crystal  symmetry  method  remark  result
TaBO4(110) [I41/amd]/GeTe(100) [Fm-3m] interface  -  r2SCAN+rVV10  -  work per unit area to separate the interface into two free surfaces 0.439 J/m^2; smallest cross-interface atomic separation 1.92 Å; potential step due to the interface dipole 0.736 eV
LaInO3(110) [Pnma]/GeO2(10-10) [P3121] interface  -  r2SCAN+rVV10  -  smallest cross-interface atomic separation 1.74 Å
TiGe2/Ga2AsSb(001) interface  -  r2SCAN with HSE06 band edges  this method failed a lab check: a barrier's change between two contacts on one III–V crystal; this method failed a lab check: a barrier's change between two nitrides or other such compounds on Si or Ge  ΦBn 0.0412 eV; ΦBp 0.370 eV
InSe(0001) [R3m]/BaSnO3(100) [Pm-3m] interface  -  r2SCAN+rVV10  -  work per unit area to separate the interface into two free surfaces 0.359 J/m^2; smallest cross-interface atomic separation 3.05 Å; potential step due to the interface dipole -0.373 eV
Ni(111) bonded to fluorite-type PbF2(111)  -  r2SCAN+rVV10  this method failed a lab check: a work of adhesion's change between two substrates  reversible work per unit area to separate the interface into two free surfaces 0.840 J/m^2; min(W_sep, 2γ_metal) 0.843 J/m^2; contact angle 131 degrees
Ag(100) [Fm-3m]/LaVO4(011) [P21/c] interface  -  r2SCAN+rVV10  this method failed a lab check: work of separation  work per unit area to separate the interface into two free surfaces 0.468 J/m^2
CaC4O4  I41/amd, #141  hybrid DFT (HSE06)  -  calculated band gap 5.4 eV
Pm-3m NiAl(110) on P21/m ZrSe3(001)  -  r2SCAN+rVV10  -  smallest cross-interface atomic separation 2.43 Å; potential step due to the interface dipole -0.0242 eV
Zn8TeSe7  F-43m, #216  DFT (r2SCAN)  -  G 29 GPa; Young's modulus 76 GPa
FePd(101) [P4/mmm]/Mg2Ge(111) [Fm-3m] interface  -  r2SCAN+rVV10  -  smallest cross-interface atomic separation 2.58 Å; potential step due to the interface dipole 2.02 eV
β-In0.5Ga1.5O3/β-Ga2O3 on β-Al0.5In0.5GaO3(001)  -  a dielectric-dependent hybrid + SOC  this method failed a lab check: barrier for holes  VBO (β-In0.5Ga1.5O3 − β-Ga2O3) -0.0200 eV
Pm-3m NiAl(110) on P43212 ZnP2(001)  -  r2SCAN+rVV10  -  smallest cross-interface atomic separation 2.20 Å; potential step due to the interface dipole 0.634 eV
CdBeS2  Pna21  HSE06 with spin-orbit coupling where it matters, at 300 K  -  HSE06 hole DOS mass 1.08 m0
Tl(10-11) [P63/mmc]/AuSn4(110) [Ccce] interface, fit 2  -  r2SCAN+rVV10  -  work per unit area to separate the interface into two free surfaces 1.04 J/m^2; smallest cross-interface atomic separation 3.02 Å; Φ(Tl) − Φ(AuSn4) -0.744 eV
NbRuSb(110) [F-43m] deposited on ZrO2(110) [Pca21]  -  r2SCAN+rVV10 with HSE06 band edges  -  VBO (NbRuSb − ZrO2) 3.63 eV; CBO (NbRuSb − ZrO2) -0.877 eV
Ga4BiAs3  P-43m, #215  r2SCAN+rVV10  -  ρ 6.02 g/cm³; energy relative to the most stable decomposition products 57 meV atom⁻¹; cohesive energy per atom 3.26 eV atom⁻¹; Fermi-level density of states 0.00 per eV per atom